Computed values

Ca2Pd4Ge3Bi in #115 was studied in r²SCAN, where its unscreened Drude plasma frequency ħω_p equals 4.88 eV, its lowest of the three principal unscreened plasma energies equals 1.99 eV, its lowest plasmon energy ħω_pl equals 12.56 eV, its localized surface plasmon resonance quality factor −ε_1/ε_2 at 633 nm equals 0.92, its solar energy absorption of an opaque layer equals 33 % and its light transmittance τ_v of a 10 nm layer equals 44 %. Within r²SCAN, MgHfPd2Cu2Al2 in #115 is found to have an unscreened Drude plasma frequency ħω_p of 4.73 eV, a lowest of the three principal unscreened plasma energies of 4.45 eV, a lowest plasmon energy ħω_pl of 14.73 eV, a localized surface plasmon resonance quality factor −ε_1/ε_2 at 633 nm of 0.31, a solar energy absorption of an opaque layer of 41 % and a light transmittance τ_v of a 10 nm layer of 33 %. Within r²SCAN, LaGaAl in Pnma is found to have an unscreened Drude plasma frequency ħω_p of 2.50 eV, a lowest of the three principal unscreened plasma energies of 2.25 eV, a lowest plasmon energy ħω_pl of 13.03 eV, a solar energy absorption of an opaque layer of 42 %, a light transmittance τ_v of a 10 nm layer of 20 % and a spectral width of the hyperbolic regime of 0.00 eV. Within r²SCAN, Ir4Pt in #71 is found to have an unscreened Drude plasma frequency ħω_p of 8.34 eV, a lowest of the three principal unscreened plasma energies of 7.73 eV, a localized surface plasmon resonance quality factor −ε_1/ε_2 at 633 nm of 0.73, a solar energy absorption of an opaque layer of 19 %, a light transmittance τ_v of a 10 nm layer of 10 % and a spectral width of the hyperbolic regime of 0.00 eV. Within r²SCAN, LaNi3 in #166 is found to have an unscreened Drude plasma frequency ħω_p of 2.35 eV, a lowest of the three principal unscreened plasma energies of 2.17 eV, a lowest plasmon energy ħω_pl of 11.18 eV, a localized surface plasmon resonance quality factor −ε_1/ε_2 at 633 nm of 0.08, a solar energy absorption of an opaque layer of 39 % and a light transmittance τ_v of a 10 nm layer of 19 %. Within r²SCAN, Cs2Na(CO3)2 in #166 is found to have an unscreened Drude plasma frequency ħω_p of 0.49 eV, a lowest of the three principal unscreened plasma energies of 0.18 eV, a lowest plasmon energy ħω_pl of 0.37 eV, a threshold photon energy ħω_ib for interband absorption of 1.29 eV, a width of the transparent region above the plasmon frequency of 0.92 eV and a solar energy absorption of an opaque layer of 92 %. RhIrPt2 in Pmm2 was studied in r²SCAN, where its unscreened Drude plasma frequency ħω_p equals 6.80 eV, its lowest of the three principal unscreened plasma energies equals 6.04 eV, its localized surface plasmon resonance quality factor −ε_1/ε_2 at 633 nm equals 1.1, its solar energy absorption of an opaque layer equals 18 %, its light transmittance τ_v of a 10 nm layer equals 12 % and its spectral width of the hyperbolic regime equals 0.00 eV. A15 Mo3Pt in #223 was studied in r²SCAN, where its unscreened Drude plasma frequency ħω_p equals 4.79 eV, its lowest plasmon energy ħω_pl equals 11.14 eV, its localized surface plasmon resonance quality factor −ε_1/ε_2 at 633 nm equals 0.20, its solar energy absorption of an opaque layer equals 30 %, its light transmittance τ_v of a 10 nm layer equals 9 % and its average interband dielectric loss factor ε″ over the 800–2500 nm band equals 74.